AgAuCu₄Ga₂Te₈ (No. 44) by PBEsol -> volume per atom 26.7 A^3/atom